Q: What does SCAN+rVV10 give for AgAuBaGe2 (I-4m2)?
A: The D(E) averaged from about 0.4 eV below to about 0.4 eV above EF is 0.359 states/eV per atom.

Q: What does MACE-MPA-0 (machine-learned potential) give for Pt3Ru2 (R-3m) (remark: without LO-TO splitting)?
A: The maximum zone-center phonon frequency (no LO-TO splitting) is 223 cm⁻¹.

Task: estimate the LDA (VWN) result for InSbTe3 (P2/m) (remark: doubtful: it includes the strain energy of another functional's geometry).
Answer: mixing energy relative to In2Te3 and Sb2Te3 in the R-3m structure -0.311 meV atom⁻¹

Q: What does HSE06 give for Ir3Ni (Pmmm) (remark: doubtful: it includes the strain energy of another functional's geometry)?
A: The E_f is 0.1 eV/atom.

Q: What does r2SCAN give for neutral interstitial O (O_i) in MnCsO6At (P312) (27-atom supercell, referenced to the pure elements)?
A: The ΔEf is 3.0 eV.

Q: What does r2SCAN give for a neutral Ca-on-Y antisite in Ba2CaYTe4 (P2/m) (32-atom cell, from the pure elements)?
A: The ΔEf is -0.7 eV.

Q: What does r²SCAN+rVV10+SOC give for a neutral Bi vacancy in Ra2ZnBi2 (C2/c) (30-atom cell, from the pure elements) (remark: doubtful: it includes the strain energy of another functional's geometry)?
A: The ΔEf is 2.7 eV.

Q: What does PBEsol+DMFT give for Mn2RhGa (F-43m) (remark: not the ground state)?
A: The max. long-lived d moment (PM state) is 3.469 Bohr magnetons and the maximum equal-time d-shell moment is 3.655 Bohr magnetons.

Task: estimate the HISS result for a (10-10) slab of Ga2Cu3Pd4 (thickness: approx. 7 Å, indexing: ordered cell, substitution: Ag for outermost Cu).
Answer: work function Φ 4.2 eV

Q: What does LDA give for theta-Al2O3 (100) (5.7 Å thick film) (remark: doubtful: it includes the strain energy of another functional's geometry)?
A: The specific surface energy is 0.9 J/m^2.
When Al2O3 (phase not stated) is measured, the mean surface energy is 0.905 J/m² (polycrystal).

Task: estimate the r2SCAN result for SnMg4Sb (P4/mmm).
Answer: cell parameter a 4.784 Å, length of lattice vector c 6.874 Å, D_calc 3.563 g/cc, average distance from each atom to its closest neighbor 2.924 Å and separation of the closest pair of atoms 2.913 Å

Task: estimate the PBEsol result for Zn substituting for Pt in PtNiAl2 (I-4m2) (1 in 9).
Answer: D(E) averaged from about 0.4 eV below to about 0.4 eV above EF 0.234 states/eV per atom

Task: estimate the PBEsol result for AlZr2C (11-20) (R-3m) (6.6 Å thick film).
Answer: theoretical band gap 0.0 eV

Task: estimate the LDA result for Rh substituting for Sr in infinite-layer SrCuO2 (P4/mmm) (1 in 8).
Answer: D(E) averaged from about 0.4 eV below to about 0.4 eV above EF 0.344 states/eV per atom

Task: estimate the HSE06 result for MoZr2B6 (10-10) (P6/mmm) (4.6 Å thick film) (remark: doubtful: it includes the strain energy of another functional's geometry).
Answer: specific surface energy 3.0 J/m^2

Q: What does HSE06 give for Fe2HfSi2 (Pbcm)?
A: The theoretical band gap is 0.0 eV.

Task: estimate the LDA result for HfScTe4 (P2/m).
Answer: D(E) averaged from about 0.4 eV below to about 0.4 eV above EF 0.400 states/eV per atom

Q: What does r2SCAN give for a (100) slab of CuAgCaSi2 (about 8 Å thick, with zinc in place of the outermost silver) (remark: doubtful: the k-mesh, or the interpolation on it, may be too coarse)?
A: The work function Φ is 4.0 eV.

Q: What does HSE06 give for Y2C3N6 (R-3c)?
A: The theoretical band gap is 5.3 eV.

Task: estimate the r2SCAN result for Cl substituting for S (next to 1 Re and 2 W) in a sheet of TaWReS6 (1 in 30) (remark: doubtful).
Answer: E_vac − E_VBM 5.3 eV

Q: What does r2SCAN give for Al2SSe2 (I4_1md)?
A: The cell parameter a is 6.987 Å and the length of lattice vector c is 11.22 Å.

Q: What does PBEsol give for Sc substituting for Ca in CaYPd4In2 (P-6m2) (1 in 4)?
A: The substitution energy E_sub is -0.3 eV.

Q: What does PBEsol give for Sc6Sb3AsSe2 (010) (C2/m) (11.8 Å thick film)?
A: The work function Φ is 3.8 eV.

Task: estimate the HSE06 result for a neutral vacant P site (Vac_P) (site 4 of 8) in AlGa6InP8 (P1) (simulation box of 32 atoms).
Answer: theoretical widest gap in the density of states around EF 0.389 eV and theoretical energy gap between occupied and unoccupied states 0.000 eV

Q: What does HSE12 give for Pb2HgSr4 (10-11) (R-3m) (9.6 Å thick film)?
A: The work function Φ is 2.8 eV.

Task: estimate the SCAN+rVV10 result for a neutral vacant N site (Vac_N) (next to 3 Hf and 2 Zr) in ZrHf2N4 (Cmcm) (simulation box of 42 atoms) (remark: doubtful).
Answer: net spin magnetic moment per cell 0.058 Bohr magnetons and largest on-site spin moment 0.005 Bohr magnetons

Q: What does r2SCAN give for neutral interstitial Rb (Rb_i) in Rb2SeCl6 (Fm-3m) (simulation box of 36 atoms)?
A: The net spin magnetic moment per cell is 1 Bohr magnetons and the largest on-site spin moment is 0.419 Bohr magnetons.

Q: What does r2SCAN give for a neutral vacant C site (Vac_C) in Au3NiKC6N6 (P312) (simulation box of 34 atoms)?
A: The net spin magnetic moment per cell is 6 Bohr magnetons and the largest on-site spin moment is 1.743 Bohr magnetons.

Task: estimate the r²SCAN+rVV10 result for a substitutional Zn impurity at the Cu site (Zn_Cu) in Al3Cu2 (P-3m1) (1-in-12 replacement).
Answer: substitution energy E_sub 1.1 eV

Task: estimate the PBEsol result for InSbSe2 (10-10) (R-3m) (12.0 Å thick film).
Answer: average distance from each atom to its closest neighbor 2.777 Å, slab thickness between the outermost nuclei 11.30 Å and separation of the closest pair of atoms 2.602 Å

Q: What does vdW-DF-cx give for PdNiSe2 (Pnnm) (remark: doubtful: it includes the strain energy of another functional's geometry)?
A: The mixing energy relative to PdSe and NiSe in the P63/mmc structure is 33.43 meV atom⁻¹.

Task: estimate the PBEsol result for a substitutional Ni impurity at the Au site (Ni_Au) (site 2 of 2) in Au4Tl2S3 (Pmmn) (1-in-16 replacement).
Answer: substitution energy E_sub 0.7 eV